At the MS0 level, TaRuNiCu [Pmmm] (-2.4% biaxial strain in the (001) plane, other dimensions held) shows a computed band gap Eg of 0.00 eV.
According to HISS, Al3Nb2Pt [Cmmm, no. 65] ((001) in-plane biaxial strain of +2%) has a computed band gap Eg of 0.00 eV.
At the DFT (PBEsol) level, Ag2NiSi [I-4m2, no. 119] shows a computed band gap Eg of 0.00 eV.
At the DFT (r2SCAN) level, ordered Hf0.5Ti0.5C [Pmmn, no. 59] (keeping the HfZrC2 lattice) shows a computed band gap Eg of 0.00 eV.
At the hybrid DFT (HSE06) level, In3Al2P4Sb [R3m] (+3% biaxial strain in the (0001) plane) shows a computed band gap Eg of 0.31 eV.
At the DFT (PBEsol) level, ScAuZnIn [F-43m] shows a computed band gap Eg of 0.00 eV.
According to evGW0@r2SCAN, InAl3Sb4 [P-43m] (at 1 GPa) has a computed band gap Eg of 1.54 eV.
According to hybrid DFT (HSE06), Al2As2Ca [R-3m, no. 166] has a computed band gap Eg of 0.77 eV.
At the TASK level, Al3AsP2 [Imm2, no. 44] shows a computed band gap Eg of 2.37 eV.
According to evGW0@r2SCAN, InO8W2Y [P-3m1, no. 164] has a computed band gap Eg of 7.04 eV.
According to sX-LDA, Li2PbF6 [P-31m] has a computed band gap Eg of 5.98 eV.
According to PBEsol+D3, Cs2Ga2BrCl5 [P1] (+2% biaxial strain in the (001) plane, other dimensions held) has a computed band gap Eg of 3.55 eV.
According to DFT (r2SCAN), Pb5Pt6Sn [R32, no. 155] has a computed band gap Eg of 0.00 eV.
At the MS-B86bl level, Al3V2 [P4/m, no. 83] shows a computed band gap Eg of 0.00 eV.
At the hybrid DFT (HSE06) level, MgO [Cmc2_1, no. 36] shows a computed band gap Eg of 5.18 eV. Experimentally, MgO (Fm-3m) has a band gap of 7.67 eV (ground-state structure, not zinc-blende; at Γ).
At the hybrid DFT (HSE06) level, CoMg2Sn [P6_3/mmc, no. 194] (-1% strain applied along the [11-20] axis) shows a computed band gap Eg of 0.00 eV.
At the AK13 level, Ba6HfO8 [Fm-3m, no. 225] (under 4 GPa pressure) shows a computed band gap Eg of 4.08 eV.
At the rVV10 level, Br3Pb [C2/m, no. 12] ([100], [010] shear strain component = +3.38%) shows a computed band gap Eg of 1.63 eV.
At the DD-r2SCANH+SOC level, Cs2InBiIBr5 [P1] (remark: doubtful: the k-mesh, or the interpolation on it, may be too coarse) shows a computed band gap Eg of 0.37 eV.
At the hybrid DFT (HSE06) level, GaIn3P2Sb2 [Cm, no. 8] shows a computed band gap Eg of 0.32 eV.
At the DD-r2SCANH+SOC level, Ni4Sb4Ti2Zr [I-42m, no. 121] shows a computed band gap Eg of 0.98 eV.
At the DD-PBE0 level, O2Se2SnSr2 [C2/m, no. 12] shows a computed band gap Eg of 2.99 eV.
At the r2SCAN+rVV10 level, Os6AlSi [P4/mmm] shows a computed band gap Eg of 0.00 eV.
At the DFT (LDA) level, Al2GaPSb2 [P3m1, no. 156] ((0001) in-plane biaxial strain of +1.2%) shows a computed band gap Eg of 0.00 eV.